PBEsol + Boltzmann transport with a constant mean free path run on cubic SrBi3 in Pm-3m, relaxed using the r2SCAN functional (remark: the same calculation in r2SCAN missed its lab check; without dispersion, so weakly bound layers or chains may lie too far apart) finished: ordinary R_H (295 K, B → 0) = 1.46 ×10⁻¹⁰ m³/C
r2SCAN + SOC + Boltzmann transport with a constant relaxation time run on orthorhombic TiPtSi in Pnma, r2SCAN-optimized geometry with lattice parameters b < a < c (remark: the same calculation in r2SCAN missed its lab check on Hall coefficients for a constant mean free path; a component's sign depends on the scattering that is assumed) finished: ordinary R_H at 295 K (H ∥ a, low-field limit, negative if electron-like) = -40.3 ×10⁻¹⁰ m³/C, ordinary low-field Hall coefficient R_H for B ∥ b at 295 K (negative for electrons) = 53.8 ×10⁻¹⁰ m³/C, 295 K low-field ordinary Hall coefficient (B along c, electrons negative, holes positive) = -12.3 ×10⁻¹⁰ m³/C, directional mean of the ordinary Hall coefficient for ω_cτ ≪ 1 at 295 K (R_H < 0 for electrons) = 0.393 ×10⁻¹⁰ m³/C
r2SCAN + Boltzmann transport with a constant relaxation time run on 6R-calcium disilicide, relaxed using the r2SCAN functional (remark: this method missed its lab check on Hall coefficients for a constant mean free path; so anisotropic that a polycrystal's value can lie far from the mean) finished: ordinary R_H at 295 K (H ∥ a, low-field limit, negative if electron-like) = 11.3 ×10⁻¹⁰ m³/C, 295 K low-field ordinary Hall coefficient (B along c, electrons negative, holes positive) = -10.3 ×10⁻¹⁰ m³/C, directional mean of the ordinary Hall coefficient for ω_cτ ≪ 1 at 295 K (R_H < 0 for electrons) = 4.11 ×10⁻¹⁰ m³/C
LAK + Boltzmann transport with a constant relaxation time run on orthorhombic SrAu2 in Imma, r2SCAN-relaxed structure, a < b < c (remark: the same calculation in r2SCAN missed its lab check on Hall coefficients for a constant mean free path) finished: ordinary R_H at 295 K (H ∥ a, low-field limit, negative if electron-like) = -3.46 ×10⁻¹⁰ m³/C, ordinary low-field Hall coefficient R_H for B ∥ b at 295 K (negative for electrons) = 0.097 ×10⁻¹⁰ m³/C, 295 K low-field ordinary Hall coefficient (B along c, electrons negative, holes positive) = -2.84 ×10⁻¹⁰ m³/C, directional mean of the ordinary Hall coefficient for ω_cτ ≪ 1 at 295 K (R_H < 0 for electrons) = -2.07 ×10⁻¹⁰ m³/C
r2SCAN + SOC + Boltzmann transport with a constant mean free path run on LiPd in P-6m2, r2SCAN structure (remark: the same calculation in r2SCAN missed its lab check; so anisotropic that a polycrystal's value can lie far from the mean) finished: ordinary R_H at 295 K (H ∥ a, low-field limit, negative if electron-like) = -2.34 ×10⁻¹⁰ m³/C, 295 K low-field ordinary Hall coefficient (B along c, electrons negative, holes positive) = -0.596 ×10⁻¹⁰ m³/C, directional mean of the ordinary Hall coefficient for ω_cτ ≪ 1 at 295 K (R_H < 0 for electrons) = -1.76 ×10⁻¹⁰ m³/C
HSE06 + Boltzmann transport with a constant relaxation time run on orthorhombic La3Ru8B6 in Fmmm, r2SCAN-relaxed structure, a < b < c (remark: the same calculation in r2SCAN missed its lab check on Hall coefficients for a constant mean free path; a component's sign depends on the scattering that is assumed) finished: ordinary R_H at 295 K (H ∥ a, low-field limit, negative if electron-like) = 0.302 ×10⁻¹⁰ m³/C, ordinary low-field Hall coefficient R_H for B ∥ b at 295 K (negative for electrons) = 2.29 ×10⁻¹⁰ m³/C, 295 K low-field ordinary Hall coefficient (B along c, electrons negative, holes positive) = -3.05 ×10⁻¹⁰ m³/C, directional mean of the ordinary Hall coefficient for ω_cτ ≪ 1 at 295 K (R_H < 0 for electrons) = -0.151 ×10⁻¹⁰ m³/C
PBEsol + Boltzmann transport with a constant mean free path run on TlBi2 in P6/mmm, r2SCAN structure (remark: the same calculation in r2SCAN missed its lab check; without dispersion, so weakly bound layers or chains may lie too far apart; the lattice has imaginary phonons at 295 K in one or more functionals; a component's sign depends on the scattering that is assumed) finished: ordinary R_H at 295 K (H ∥ a, low-field limit, negative if electron-like) = -0.730 ×10⁻¹⁰ m³/C, 295 K low-field ordinary Hall coefficient (B along c, electrons negative, holes positive) = -3.14 ×10⁻¹⁰ m³/C, directional mean of the ordinary Hall coefficient for ω_cτ ≪ 1 at 295 K (R_H < 0 for electrons) = -1.53 ×10⁻¹⁰ m³/C
HSE06 + Boltzmann transport with a constant relaxation time run on tetragonal Pt5TlP in P4/mmm, relaxed using the r2SCAN functional (remark: the same calculation in r2SCAN missed its lab check on Hall coefficients for a constant mean free path; a component's sign depends on the scattering that is assumed) finished: ordinary R_H at 295 K (H ∥ a, low-field limit, negative if electron-like) = 5.66 ×10⁻¹⁰ m³/C, 295 K low-field ordinary Hall coefficient (B along c, electrons negative, holes positive) = 10.3 ×10⁻¹⁰ m³/C, directional mean of the ordinary Hall coefficient for ω_cτ ≪ 1 at 295 K (R_H < 0 for electrons) = 7.19 ×10⁻¹⁰ m³/C
r2SCAN + Boltzmann transport with a constant mean free path run on cubic LaPt4In in F-43m, relaxed using the r2SCAN functional (remark: this method missed its lab check; the mean Hall coefficient's sign depends on the scattering that is assumed; the bands' parts of the mean Hall coefficient nearly cancel, so unequal scattering could change even its sign) finished: ordinary R_H (295 K, B → 0) = -0.762 ×10⁻¹⁰ m³/C
PBEsol + Boltzmann transport with a constant relaxation time run on Rh5Si3 in Pbam, r2SCAN structure, axes c < a < b (remark: the same calculation in r2SCAN missed its lab check on Hall coefficients for a constant mean free path) finished: ordinary R_H at 295 K (H ∥ a, low-field limit, negative if electron-like) = 1.02 ×10⁻¹⁰ m³/C, ordinary low-field Hall coefficient R_H for B ∥ b at 295 K (negative for electrons) = 1.67 ×10⁻¹⁰ m³/C, 295 K low-field ordinary Hall coefficient (B along c, electrons negative, holes positive) = -0.280 ×10⁻¹⁰ m³/C, directional mean of the ordinary Hall coefficient for ω_cτ ≪ 1 at 295 K (R_H < 0 for electrons) = 0.803 ×10⁻¹⁰ m³/C
PBEsol + Boltzmann transport with a constant relaxation time run on rock salt lutetium monobismuthide, relaxed using the r2SCAN functional (remark: the same calculation in r2SCAN missed its lab check on Hall coefficients for a constant mean free path; without dispersion, so weakly bound layers or chains may lie too far apart; the mean Hall coefficient's sign depends on the scattering that is assumed) finished: ordinary R_H (295 K, B → 0) = 10.8 ×10⁻¹⁰ m³/C
LAK + Boltzmann transport with a constant relaxation time run on π-Mg3FeAl9Si5, relaxed using the r2SCAN functional (remark: the same calculation in r2SCAN missed its lab check on Hall coefficients for a constant mean free path) finished: ordinary R_H at 295 K (H ∥ a, low-field limit, negative if electron-like) = 5.75 ×10⁻¹⁰ m³/C, 295 K low-field ordinary Hall coefficient (B along c, electrons negative, holes positive) = -9.17 ×10⁻¹⁰ m³/C, directional mean of the ordinary Hall coefficient for ω_cτ ≪ 1 at 295 K (R_H < 0 for electrons) = 0.778 ×10⁻¹⁰ m³/C
PBEsol + Boltzmann transport with a constant mean free path run on monoclinic La2C2Cl in C2/c, relaxed using the r2SCAN functional, b the shortest axis and a the longest (remark: the same calculation in r2SCAN missed its lab check; the mean Hall coefficient's sign depends on the scattering that is assumed; so anisotropic that a polycrystal's value can lie far from the mean; numerically unsure, as it hardly conducts in one direction) finished: directional mean of the ordinary Hall coefficient for ω_cτ ≪ 1 at 295 K (R_H < 0 for electrons) = 17.7 ×10⁻¹⁰ m³/C
r2SCAN + Boltzmann transport with a constant relaxation time run on orthorhombic Lu3Ge4 in Cmcm, r2SCAN-relaxed structure, a < b < c (remark: this method missed its lab check on Hall coefficients for a constant mean free path) finished: ordinary R_H at 295 K (H ∥ a, low-field limit, negative if electron-like) = 5.59 ×10⁻¹⁰ m³/C, ordinary low-field Hall coefficient R_H for B ∥ b at 295 K (negative for electrons) = 10.2 ×10⁻¹⁰ m³/C, 295 K low-field ordinary Hall coefficient (B along c, electrons negative, holes positive) = 8.46 ×10⁻¹⁰ m³/C, directional mean of the ordinary Hall coefficient for ω_cτ ≪ 1 at 295 K (R_H < 0 for electrons) = 8.09 ×10⁻¹⁰ m³/C
r2SCAN + SOC + Boltzmann transport with a constant relaxation time run on tetragonal TaNi3, relaxed using the r2SCAN functional (remark: the same calculation in r2SCAN missed its lab check on Hall coefficients for a constant mean free path) finished: ordinary R_H at 295 K (H ∥ a, low-field limit, negative if electron-like) = 1.47 ×10⁻¹⁰ m³/C, 295 K low-field ordinary Hall coefficient (B along c, electrons negative, holes positive) = 3.20 ×10⁻¹⁰ m³/C, directional mean of the ordinary Hall coefficient for ω_cτ ≪ 1 at 295 K (R_H < 0 for electrons) = 2.04 ×10⁻¹⁰ m³/C
PBEsol + Boltzmann transport with a constant relaxation time run on tetragonal W2N (ditungsten nitride) in I4_1/amd, relaxed using the r2SCAN functional (remark: the same calculation in r2SCAN missed its lab check on Hall coefficients for a constant mean free path; the lattice has imaginary phonons at 295 K in one or more functionals) finished: ordinary R_H at 295 K (H ∥ a, low-field limit, negative if electron-like) = -2.29 ×10⁻¹⁰ m³/C, 295 K low-field ordinary Hall coefficient (B along c, electrons negative, holes positive) = -1.28 ×10⁻¹⁰ m³/C, directional mean of the ordinary Hall coefficient for ω_cτ ≪ 1 at 295 K (R_H < 0 for electrons) = -1.95 ×10⁻¹⁰ m³/C
r2SCAN + Boltzmann transport with a constant mean free path run on tetragonal LaAg2Si2 in I4/mmm, relaxed using the r2SCAN functional (remark: this method missed its lab check) finished: ordinary R_H at 295 K (H ∥ a, low-field limit, negative if electron-like) = 5.01 ×10⁻¹⁰ m³/C, 295 K low-field ordinary Hall coefficient (B along c, electrons negative, holes positive) = 1.98 ×10⁻¹⁰ m³/C, directional mean of the ordinary Hall coefficient for ω_cτ ≪ 1 at 295 K (R_H < 0 for electrons) = 4.00 ×10⁻¹⁰ m³/C
LAK + Boltzmann transport with a constant mean free path run on rhombohedral Ca3Ni7B2 in R-3m, relaxed using the r2SCAN functional (remark: the same calculation in r2SCAN missed its lab check; so anisotropic that a polycrystal's value can lie far from the mean) finished: ordinary R_H at 295 K (H ∥ a, low-field limit, negative if electron-like) = -13.3 ×10⁻¹⁰ m³/C, 295 K low-field ordinary Hall coefficient (B along c, electrons negative, holes positive) = -2.48 ×10⁻¹⁰ m³/C, directional mean of the ordinary Hall coefficient for ω_cτ ≪ 1 at 295 K (R_H < 0 for electrons) = -9.72 ×10⁻¹⁰ m³/C
r2SCAN + Boltzmann transport with a constant relaxation time run on orthorhombic tungsten diphosphide, r²SCAN geometry, a < c < b setting (remark: this method missed its lab check on Hall coefficients for a constant mean free path; a component's sign depends on the scattering that is assumed; so anisotropic that a polycrystal's value can lie far from the mean) finished: ordinary R_H at 295 K (H ∥ a, low-field limit, negative if electron-like) = -18.3 ×10⁻¹⁰ m³/C, ordinary low-field Hall coefficient R_H for B ∥ b at 295 K (negative for electrons) = -10.2 ×10⁻¹⁰ m³/C, 295 K low-field ordinary Hall coefficient (B along c, electrons negative, holes positive) = -28.7 ×10⁻¹⁰ m³/C, directional mean of the ordinary Hall coefficient for ω_cτ ≪ 1 at 295 K (R_H < 0 for electrons) = -19.1 ×10⁻¹⁰ m³/C
PBEsol + Boltzmann transport with a constant mean free path run on orthorhombic Zr3AlN in Cmcm, r²SCAN geometry, a < c < b setting (remark: the same calculation in r2SCAN missed its lab check; so anisotropic that a polycrystal's value can lie far from the mean) finished: ordinary R_H at 295 K (H ∥ a, low-field limit, negative if electron-like) = 10.2 ×10⁻¹⁰ m³/C, ordinary low-field Hall coefficient R_H for B ∥ b at 295 K (negative for electrons) = 0.965 ×10⁻¹⁰ m³/C, 295 K low-field ordinary Hall coefficient (B along c, electrons negative, holes positive) = -3.20 ×10⁻¹⁰ m³/C, directional mean of the ordinary Hall coefficient for ω_cτ ≪ 1 at 295 K (R_H < 0 for electrons) = 2.64 ×10⁻¹⁰ m³/C
LAK + Boltzmann transport with a constant mean free path run on YRhGe in Pnma, r2SCAN structure, axes b < a < c (remark: the same calculation in r2SCAN missed its lab check) finished: ordinary R_H at 295 K (H ∥ a, low-field limit, negative if electron-like) = 3.08 ×10⁻¹⁰ m³/C, ordinary low-field Hall coefficient R_H for B ∥ b at 295 K (negative for electrons) = 2.46 ×10⁻¹⁰ m³/C, 295 K low-field ordinary Hall coefficient (B along c, electrons negative, holes positive) = -4.50 ×10⁻¹⁰ m³/C, directional mean of the ordinary Hall coefficient for ω_cτ ≪ 1 at 295 K (R_H < 0 for electrons) = 0.347 ×10⁻¹⁰ m³/C
PBEsol + Boltzmann transport with a constant relaxation time run on tetragonal BaNb4O6 in P4/mmm, relaxed using the r2SCAN functional (remark: the same calculation in r2SCAN missed its lab check on Hall coefficients for a constant mean free path) finished: ordinary R_H at 295 K (H ∥ a, low-field limit, negative if electron-like) = -1.84 ×10⁻¹⁰ m³/C, 295 K low-field ordinary Hall coefficient (B along c, electrons negative, holes positive) = -1.16 ×10⁻¹⁰ m³/C, directional mean of the ordinary Hall coefficient for ω_cτ ≪ 1 at 295 K (R_H < 0 for electrons) = -1.61 ×10⁻¹⁰ m³/C
PBEsol + Boltzmann transport with a constant relaxation time run on hexagonal La3TiSb5 in P6_3/mcm, relaxed using the r2SCAN functional (remark: the same calculation in r2SCAN missed its lab check on Hall coefficients for a constant mean free path; without dispersion, so weakly bound layers or chains may lie too far apart; the mean Hall coefficient's sign depends on the scattering that is assumed; so anisotropic that a polycrystal's value can lie far from the mean) finished: ordinary R_H at 295 K (H ∥ a, low-field limit, negative if electron-like) = 9.74 ×10⁻¹⁰ m³/C, 295 K low-field ordinary Hall coefficient (B along c, electrons negative, holes positive) = -9.54 ×10⁻¹⁰ m³/C, directional mean of the ordinary Hall coefficient for ω_cτ ≪ 1 at 295 K (R_H < 0 for electrons) = 3.31 ×10⁻¹⁰ m³/C
r2SCAN + Boltzmann transport with electron-phonon scattering run on hexagonal close-packed metallic lead (remark: this method missed its lab check on Hall coefficients for a constant mean free path; the phonons aren't converged) finished: ordinary R_H at 295 K (H ∥ a, low-field limit, negative if electron-like) = 1.14 ×10⁻¹⁰ m³/C, 295 K low-field ordinary Hall coefficient (B along c, electrons negative, holes positive) = 1.22 ×10⁻¹⁰ m³/C, directional mean of the ordinary Hall coefficient for ω_cτ ≪ 1 at 295 K (R_H < 0 for electrons) = 1.16 ×10⁻¹⁰ m³/C, μ_Hall (295 K, e-ph scattering only, from direction-averaged quantities) = 4.4 cm2/V·s
r2SCAN + SOC + Boltzmann transport with a constant relaxation time run on hexagonal HfBe2 in P6/mmm, relaxed using the r2SCAN functional (remark: the same calculation in r2SCAN missed its lab check on Hall coefficients for a constant mean free path; the lattice has imaginary phonons at 295 K in one or more functionals) finished: ordinary R_H at 295 K (H ∥ a, low-field limit, negative if electron-like) = 0.849 ×10⁻¹⁰ m³/C, 295 K low-field ordinary Hall coefficient (B along c, electrons negative, holes positive) = 3.53 ×10⁻¹⁰ m³/C, directional mean of the ordinary Hall coefficient for ω_cτ ≪ 1 at 295 K (R_H < 0 for electrons) = 1.74 ×10⁻¹⁰ m³/C
RPBE + Boltzmann transport with electron-phonon scattering run on β′-MgAg (remark: the same calculation in r2SCAN missed its lab check on Hall coefficients for a constant mean free path) finished: ordinary R_H (295 K, B → 0) = 0.189 ×10⁻¹⁰ m³/C, Hall mobility limited by electron-phonon scattering at T = 295 K = 4.8 cm2/V·s
HSE06 + Boltzmann transport with a constant mean free path run on hexagonal LuNi4B in P6/mmm, relaxed using the r2SCAN functional (remark: the same calculation in r2SCAN missed its lab check; a component's sign depends on the scattering that is assumed; so anisotropic that a polycrystal's value can lie far from the mean) finished: ordinary R_H at 295 K (H ∥ a, low-field limit, negative if electron-like) = 0.886 ×10⁻¹⁰ m³/C, 295 K low-field ordinary Hall coefficient (B along c, electrons negative, holes positive) = 2.22 ×10⁻¹⁰ m³/C, directional mean of the ordinary Hall coefficient for ω_cτ ≪ 1 at 295 K (R_H < 0 for electrons) = 1.33 ×10⁻¹⁰ m³/C
HSE06 + Boltzmann transport with a constant mean free path run on La5Ru2 in C2/c, r2SCAN structure, axes b < c < a (remark: the same calculation in r2SCAN missed its lab check) finished: directional mean of the ordinary Hall coefficient for ω_cτ ≪ 1 at 295 K (R_H < 0 for electrons) = -1.95 ×10⁻¹⁰ m³/C
HSE06 + Boltzmann transport with a constant mean free path run on YMgAg in P-62m, r2SCAN structure (remark: the same calculation in r2SCAN missed its lab check; so anisotropic that a polycrystal's value can lie far from the mean) finished: ordinary R_H at 295 K (H ∥ a, low-field limit, negative if electron-like) = 1.46 ×10⁻¹⁰ m³/C, 295 K low-field ordinary Hall coefficient (B along c, electrons negative, holes positive) = 4.04 ×10⁻¹⁰ m³/C, directional mean of the ordinary Hall coefficient for ω_cτ ≪ 1 at 295 K (R_H < 0 for electrons) = 2.32 ×10⁻¹⁰ m³/C
r2SCAN + SOC + Boltzmann transport with a constant relaxation time run on tetragonal SrRu2As2 in I4/mmm, relaxed using the r2SCAN functional (remark: the same calculation in r2SCAN missed its lab check on Hall coefficients for a constant mean free path; the mean Hall coefficient's sign depends on the scattering that is assumed) finished: ordinary R_H at 295 K (H ∥ a, low-field limit, negative if electron-like) = 4.52 ×10⁻¹⁰ m³/C, 295 K low-field ordinary Hall coefficient (B along c, electrons negative, holes positive) = -10.4 ×10⁻¹⁰ m³/C, directional mean of the ordinary Hall coefficient for ω_cτ ≪ 1 at 295 K (R_H < 0 for electrons) = -0.444 ×10⁻¹⁰ m³/C
PBEsol + Boltzmann transport with a constant relaxation time run on rhombohedral Y3Pd4 in R-3, relaxed using the r2SCAN functional (remark: the same calculation in r2SCAN missed its lab check on Hall coefficients for a constant mean free path; the mean Hall coefficient's sign depends on the scattering that is assumed) finished: ordinary R_H at 295 K (H ∥ a, low-field limit, negative if electron-like) = -1.71 ×10⁻¹⁰ m³/C, 295 K low-field ordinary Hall coefficient (B along c, electrons negative, holes positive) = 1.07 ×10⁻¹⁰ m³/C, directional mean of the ordinary Hall coefficient for ω_cτ ≪ 1 at 295 K (R_H < 0 for electrons) = -0.785 ×10⁻¹⁰ m³/C
r2SCAN + Boltzmann transport with electron-phonon scattering run on ScNiC2 in P4/nmm (remark: this method missed its lab check on Hall coefficients for a constant mean free path; the phonons aren't converged) finished: ordinary R_H at 295 K (H ∥ a, low-field limit, negative if electron-like) = -0.432 ×10⁻¹⁰ m³/C, 295 K low-field ordinary Hall coefficient (B along c, electrons negative, holes positive) = -2.15 ×10⁻¹⁰ m³/C, directional mean of the ordinary Hall coefficient for ω_cτ ≪ 1 at 295 K (R_H < 0 for electrons) = -1.00 ×10⁻¹⁰ m³/C, μ_Hall (295 K, e-ph scattering only, from direction-averaged quantities) = 3.1 cm2/V·s